DFT results

r²SCAN predicts that tetragonal FeRu3Ga2 in No. 123 has a D(EF) of 0.77 per eV per atom.